First-principles data

Task: estimate the DFT-PBEsol result for a (11-20)-oriented surface of rhombohedral BaSrRhGe (#160) (film thickness 6.5 Å).
Answer: surface energy 0.66 J/m2

Q: What does HSE12s give for the (110) surface of MgTiAu4 (P4/mmm) (9.6 Å film) (remark: doubtful: it includes the strain energy of another functional's geometry)?
A: The surface energy is 1.09 J/m2.

Task: estimate the DFT-PBEsol result for a (100)-oriented surface of tetragonal SrPtGa3 (#107) (film thickness 10.9 Å).
Answer: surface energy 1.02 J/m2

Q: What does DFT-r2SCAN give for a (001)-oriented surface of monoclinic Rh2Ga5 (#15) (film thickness 10.7 Å) (remark: doubtful: it includes the strain energy of another functional's geometry)?
A: The surface energy is 1.27 J/m2.

Q: What does DFT-r2SCAN give for a (10-10)-oriented surface of hexagonal Y3PtIn5 (#189) (film thickness 6.4 Å)?
A: The surface energy is 1.09 J/m2.

Q: What does PET-OMat-S (machine-learned potential) give for the (100) surface of BaZnGe3 (I4mm) (9.4 Å film)?
A: The surface energy is 0.43 J/m2.

Task: estimate the DFT-r2SCAN result for a (100)-oriented surface of tetragonal BaBiS2F (#129) (film thickness 10.5 Å).
Answer: surface energy 0.56 J/m2

Q: What does BEEF-vdW give for a (11-20)-oriented surface of rhombohedral CsLiTlBi (#160) (film thickness 7.3 Å) (remark: doubtful: it includes the strain energy of another functional's geometry)?
A: The surface energy is 0.29 J/m2.

Q: What does HISS+SOC give for a (100)-oriented surface of tetragonal BaAl2S4 (#125) (film thickness 11.5 Å) (remark: doubtful: it includes the strain energy of another functional's geometry)?
A: The surface energy is 0.25 J/m2.

Task: estimate the DFT-r2SCAN result for the (100) surface of CaPdAgSi2 (I-4m2) (8.4 Å film).
Answer: surface energy 1.13 J/m2

Q: What does PBEsol+D3(BJ) give for a (010)-oriented surface of monoclinic ordered Hg0.25Zn0.75Te (#8) (film thickness 10.9 Å) (remark: doubtful: it includes the strain energy of another functional's geometry)?
A: The surface energy is 0.54 J/m2.

Task: estimate the DFT-PBEsol result for the (110) surface of ZrPdAg (I4mm) (7.4 Å film).
Answer: surface energy 1.55 J/m2